First-principles data

Crystal  System  Theory  Remark  Result
methylated amorphous SiO2 with 2.8 × 10¹⁴ Si-CH3/cm² and 1.4 × 10¹⁴ OH/cm² (SiOCH model)  reaction OH* + PhPO3H2 → C6H6O3P* + H2O (PhPO3H2 = phenylphosphonic acid), 1.45 nm² slab cell, gas phase at 10 Pa  transition-state theory on r2SCAN+rVV10  this method missed its lab check on sticking probabilities; one patch of a glass that a learned potential made; the slab may have a lower form  Ea(from adsorbed state, 250 °C) in the Arrhenius rate law 1.86 eV; base-10 logarithm of the Arrhenius A factor for reaction from the adsorbed precursor state in s⁻¹ at 250 °C 13.2; log10(k/s⁻¹) from the adsorbed state at 250 °C -4.8; log10 of the reaction probability per surface collision at 250 °C -11.1
clean (110) facet of W  reaction MoCl5 → MoCl4* + Cl* at a full inhibitor layer of (dimethylamino)trimethylsilane (bound by SiMe3(NMe2) → SiC5H14N* + ½ H2; 2.0 per nm²), 1.48 nm² slab cell, gas phase at 10 Pa  transition-state theory on rev-vdW-DF2//r2SCAN+rVV10  not checked against measurements; from a constrained structure, not a true saddle; its electronic state is in doubt; the inhibitors move aside, over an unknown barrier; with estimated vibrations  Ea(from adsorbed state, 400 °C) in the Arrhenius rate law 0.24 eV; log10(k/s⁻¹) from the adsorbed state at 400 °C 11.4; log10 of the gross forward rate per site in s⁻¹ at 400 °C, not corrected for the reverse reaction 4.1
non-crystalline Si3N4 with 4.3 surface NH2 and 4.3 surface NH per square nanometer  reaction N-H* + SiH2I2 → N-SiH2I* + HI, 1.16 nm² slab cell, gas phase at 10 Pa  transition-state theory on ωB97M-V//r2SCAN+rVV10  r2SCAN+rVV10 missed its lab check on sticking probabilities; its edge-sharing tetrahedra may be unusually reactive; one patch of a glass that a learned potential made; the adsorbed molecule has a nearly broken bond; the slab has a lower form  Ea(from adsorbed state, 250 °C) in the Arrhenius rate law 0.51 eV; log10(k/s⁻¹) from the adsorbed state at 250 °C 6.8
amorphous HfO2 with 6.7 OH/nm²  reaction O-H* + Hf(NMe2)4 → O-Hf(NMe2)3* + HNMe2 (Hf(NMe2)4 = tetrakis(dimethylamido)hafnium) at a full inhibitor layer of hexamethyldisilazane (bound by SiMe3(NHSiMe3) + H* → SiC3H9* + SiC3H11N; 2.5 per nm²), less one molecule per cell,, 1.19 nm² slab cell, gas phase at 10 Pa  transition-state theory on optB88-vdW//r2SCAN+rVV10  not checked against measurements; from a constrained structure, not a true saddle; one patch of a glass that a learned potential made; the top may be a constrained point on the way into the layer; with estimated vibrations  Ea(from adsorbed state, 250 °C) in the Arrhenius rate law 0.31 eV; log10(k/s⁻¹) from the adsorbed state at 250 °C 9.1; log10 of the reaction probability per surface collision at 250 °C -0.1